1. intact Si-O bond near the SiO₂/Si interface on the (001) face, 0.7 Å into the amorphous SiO2 from interface 1, total charge 0, reaction: among the atoms of Si-O + HF, a step that breaks F-H and forms Si-F and O-H: r2SCAN + harmonic transition-state theory (remark: one path at one site in one model; a more direct path may be much lower; the reactants have a lower arrangement; only H's modes are counted; no tunnelling; not checked against measurements) factor by which the forward reaction is faster with hydrogen than with deuterium at 125 °C 2.9, factor by which the forward reaction is faster with hydrogen than with deuterium at 400 °C 2.1
2. threefold-coordinated Si atom with one dangling bond and three Si neighbours, near the interface between HfSiO₄ and Si(001), 0.6 Å into the Si from interface 1, the upper (001) face of Si against HfSiO4, total charge 0, reaction: among the atoms of Si• + HCl, a step that breaks Cl-H and forms Si-H: r2SCAN + harmonic transition-state theory (remark: one path at one site in one model; a more direct path may be much lower; only H's modes are counted; no tunnelling; not checked against measurements) factor by which the forward reaction is faster with hydrogen than with deuterium at 125 °C 2.1, factor by which the forward reaction is faster with hydrogen than with deuterium at 400 °C 1.7
3. near-interfacial V_O in model 2 of an amorphous HfO₂/SiO₂ bilayer, both layers amorphous, 1.2 Å into the amorphous SiO2 from interface 1, total charge 0, reaction: Si-Si + HF → Si-F + H-Si: r2SCAN + harmonic transition-state theory (remark: one path at one site in one model; an end point may not be fully relaxed; may include a change elsewhere in the stack; the reactants have a lower arrangement; only H's modes are counted; no tunnelling; not checked against measurements) factor by which the forward reaction is faster with hydrogen than with deuterium at 125 °C 3.7, factor by which the forward reaction is faster with hydrogen than with deuterium at 400 °C 2.4